First-principles data

Within LDA, ordered CaZn0.5Cd1.5GaAl (space group C2) is found to have a mean density of states in a window of roughly ±0.4 eV centred on E_F of 0.351 states/eV per atom.
Within HSE12s, Pt9Al2Ga (space group P-3m1) is found to have a mean density of states in a window of roughly ±0.4 eV centred on E_F of 0.486 states/eV per atom and a highest Γ-point phonon frequency of the simulation cell of 233.3 cm^-1.
Within r²SCAN, YScC (space group P2/m) is found to have a mean density of states in a window of roughly ±0.4 eV centred on E_F of 0.691 states/eV per atom, a highest Γ-point phonon frequency of the simulation cell of 545.6 cm^-1 and an E_mix (ref. Y2C and Sc2C, both R-3m) of 21.98 meV/atom.
Within rev-vdW-DF2, Y3LuZr2P6 (space group Amm2) is found to have a mean density of states in a window of roughly ±0.4 eV centred on E_F of 0.277 states/eV per atom.
Within r2SCAN+rVV10, TaSn3S5Se3 (space group Pm) is found to have a mean density of states in a window of roughly ±0.4 eV centred on E_F of 0.160 states/eV per atom.
Within LDA, Sc6AsPS4 (space group C2/m) is found to have a mean density of states in a window of roughly ±0.4 eV centred on E_F of 0.458 states/eV per atom.
Y6In2GaP3 (space group C2/m) (+1% biaxial strain in the (010) plane, other dimensions held) was studied in LDA, where its mean density of states in a window of roughly ±0.4 eV centred on E_F equals 0.524 states/eV per atom.
Ba3La3AlGa2Si3 (space group C2) was studied in r²SCAN, where its mean density of states in a window of roughly ±0.4 eV centred on E_F equals 0.595 states/eV per atom.
Zr6AlGa2N3 (space group C2/m) was studied in r²SCAN, where its mean density of states in a window of roughly ±0.4 eV centred on E_F equals 0.355 states/eV per atom, its highest Γ-point phonon frequency of the simulation cell equals 509.2 cm^-1 and its E_mix (ref. Zr2GaN and Zr2AlN, both R-3m) equals 4.288 meV/atom.
PtGe3Se4Te4 (space group Cm) was studied in r2SCAN-L, where its mean density of states in a window of roughly ±0.4 eV centred on E_F equals 0.533 states/eV per atom.
SrNbO3 (space group Imma) was studied in TM, where its mean density of states in a window of roughly ±0.4 eV centred on E_F equals 0.264 states/eV per atom.
Within r²SCAN, SnCd5S2Te4 (space group Cm) is found to have a mean density of states in a window of roughly ±0.4 eV centred on E_F of 0.122 states/eV per atom.
Hf2ZrC (space group C2/m) was studied in r²SCAN, where its mean density of states in a window of roughly ±0.4 eV centred on E_F equals 0.777 states/eV per atom, its highest Γ-point phonon frequency of the simulation cell equals 589.4 cm^-1 and its E_mix (ref. Zr3C and Hf3C, both Immm) equals 14.43 meV/atom.
Within HSE, GaBiS2 (space group P2/c) is found to have a mean density of states in a window of roughly ±0.4 eV centred on E_F of 0.091 states/eV per atom.
TaNb2V2 (space group Cm) was studied in r2SCAN+SOC, where its mean density of states in a window of roughly ±0.4 eV centred on E_F equals 1.427 states/eV per atom and its E_mix (ref. TaNb4 and TaV4, both I4/m) equals 45.78 meV/atom.
ordered Ti3Mo0.5W1.5Al (space group I4mm) was studied in GGA-PBEsol, where its mean density of states in a window of roughly ±0.4 eV centred on E_F equals 0.994 states/eV per atom, its Voigt–Reuss–Hill shear modulus equals 62.42 GPa, its Hill-averaged Young's modulus equals 165.9 GPa, its highest Γ-point phonon frequency of the simulation cell equals 339.9 cm^-1, its E_mix (ref. Ti3Mo2Al and Ti3W2Al, both P4/mmm) equals 0.465 meV/atom and its Voigt-Reuss-Hill Poisson ratio ν_VRH equals 0.329.
Within GGA-PBEsol, Cu2SiO4 (space group I-42d) (+0.8% biaxial strain in the (001) plane) is found to have a mean density of states in a window of roughly ±0.4 eV centred on E_F of 0.857 states/eV per atom, a spin polarisation near the Fermi level of -24.13 % and a largest single-site spin moment (m_max) of 0.337 μB.
GeSi5C5Sn (space group P3m1) (+1.6% biaxial strain in the (0001) plane, other dimensions held) was studied in GGA-PBEsol, where its mean density of states in a window of roughly ±0.4 eV centred on E_F equals 0.119 states/eV per atom and its ⟨σ_∥⟩ (tension positive) equals 5.599 GPa.
Within AM05, YScSeS (space group Cm) is found to have a mean density of states in a window of roughly ±0.4 eV centred on E_F of 0.344 states/eV per atom.
La4GePTe2 (space group P2/m) was studied in WC, where its mean density of states in a window of roughly ±0.4 eV centred on E_F equals 0.338 states/eV per atom.
VNi2 (space group Cmcm) was studied in AM05, where its mean density of states in a window of roughly ±0.4 eV centred on E_F equals 0.982 states/eV per atom, its spin polarisation near the Fermi level equals -1.17 % and its largest single-site spin moment (m_max) equals 0.347 μB.
Cr3Fe3Ir2N2 (space group Fmmm) was studied in rev-vdW-DF2 (remark: doubtful), where its mean density of states in a window of roughly ±0.4 eV centred on E_F equals 1.085 states/eV per atom, its spin polarisation near the Fermi level equals -29.49 % and its largest single-site spin moment (m_max) equals 2.216 μB.
Within r2SCAN-L, ordered AgSe0.75S0.25 (space group Pm) is found to have a mean density of states in a window of roughly ±0.4 eV centred on E_F of 0.411 states/eV per atom.
Within optB88-vdW, YCuIn (space group P-62m) is found to have a mean density of states in a window of roughly ±0.4 eV centred on E_F of 0.538 states/eV per atom.